LiCa2C3H in P4/mbm by r2SCAN → net magnetic moment μ 0.00 μ_B/atom
Tl3AsSe3 in R3m by HSE06 → theoretical smallest direct gap 1.02 eV, theoretical Eg (with SOC) 0.92 eV [experiment: band gap 1.3 eV]
In37Cd2Rh5 in P422 by r2SCAN → density 7.62 g/cm³, energy relative to the most stable decomposition products 45 meV/atom, atomisation energy per atom 2.82 eV/atom, density of states at the Fermi level 0.42 per eV per atom
GeBrF in P2_1 by r2SCAN+rVV10 → formation energy -1.35 eV/atom
Zr5AlC3H in P3m1 by r2SCAN → net magnetic moment μ 0.06 μ_B/atom
MoWSe4 in P-6m2 by HSE06+D3 → formation energy -0.65 eV/atom
In2MgSe4 in P2_1/m by r2SCAN → net magnetic moment μ 0.00 μ_B/atom
NiCaN in P-6m2 by r2SCAN+rVV10 → density 3.55 g/cm³, atomisation energy per atom 4.58 eV/atom